We ran HSE06 on Nb substituting for Ga (NbGa) in zinc-blende GaP (in its lowest form at each charge) (remark: the spin is unsure; not checked against measurements) and found that its (0/-) CTL above the VBM is 2.14 eV, its pressure coefficient of the energy separation from the VBM up to the (0/-1) level is -8 meV/GPa and its pressure coefficient of the depth of the (0/-1) charge transition level below the conduction band edge is -12 meV/GPa.

We ran r2SCAN on substitutional Ge on an Hf site near the amorphous HfO2/amorphous SiO2 interface (0.1 Å into the amorphous HfO2 from interface 2, at a site bonded to 7 O) (remark: one site in one model; not converged with the cell's size; the same calculation in HSE06 missed its lab check) and found that its effective correlation energy U for defect charge q = 0 is 3.45 eV.

We ran DD-PBE0 on r2SCAN geometries on an extra Ru atom in amorphous As2Se3 (charge +2, Fermi level at mid-gap, mean over cells' lowest sites) (remark: not checked against measurements; a learned potential made the glass; the guest binds to a flaw of the glass in some cells) and found that its E_sol vs. isolated Ru atom is -5.49 eV.

We ran r2SCAN molecular dynamics on the recoil ejection of AlO from the surface of initially bare Al(110), then modified (added O: 1.1 per nm²) (kick along the outward normal to the group AlO as a whole with ligands that it shared with its neighbours, which has 6 Al-Al and 2 O-Al bonds to the surface and whose Al lies 0.43 Å below the highest atom, 0.90 nm² cell at 0 K) (remark: not checked against measurements) and found that its estimated outward kinetic energy E_k retained by Al2O after ejection by a recoil of 6.105 eV is 0.16 eV, its estimated outward kinetic energy E_k retained by Al2O after ejection by a recoil of 7.485 eV is 0.93 eV and its estimated outward kinetic energy E_k retained by Al2O after ejection by a recoil of 8.539 eV is 1.57 eV.

When a surface As atom (bonded to 3 Ga, and to Ta of the adsorbate; 0.1 Å below the adsorbate-free surface's top heavy atom) beside intact adsorbed Ta(NMe2)5 on bare GaAs(110) (coverage 0.74 per nm²) is calculated with r2SCAN ΔSCF on r2SCAN+rVV10 geometries (remark: its lab check passed, but had no case like this), the XPS chemical shift of As 3d5/2 from the substrate component is -0.30 eV, the As 3d5/2 core-level shift excluding final-state screening, relative to the same line of the substrate is -0.45 eV and the core-hole screening contribution to the As 3d5/2 BE shift relative to the substrate signal is 0.15 eV.

When the aqueous equilibrium [MoO4]²⁻ + C6H6O3 ⇌ [MoO3(C6H5O3)(OH)]²⁻ (ligand, in any protonation state: maltolate) is calculated with r2SCAN-D4/SMD//B3LYP-D4 with no outer waters (remark: not checked against measurements, and ωB97M-V/SMD's mean absolute error on binding constants is 9.3 log units), the log K at 25 °C is -4.6.

When an N atom (bonded to 4 Si at 1.78 to 1.96 Å; 2.1 Å from the defect's centre; 4.1 Å into the amorphous Si3N4 from the interface at the N face (000-1) of Al0.25Ga0.75N) at an N vacancy (charge +3; 4.0 Å into the amorphous Si3N4 from the interface at the N face (000-1) of Al0.25Ga0.75N) in a stack of Si3N4 on the polar faces of Al0.25Ga0.75N is calculated with r2SCAN ΔSCF on HSE06 geometries (remark: atoms' shifts narrowly missed their lab check; one small model of the interface), the N 1s CLS vs. the same atom with the defect absent is 2.73 eV.

We ran LDA on zinc blende GaN with Mg on 4.17% of the cation sites and Ta on 2.08% of the cation sites (stress-free, one quasi-random Ga45Mg2TaN48 cell) (remark: not checked against measurements) and found that its cell length a is 4.473 angstrom.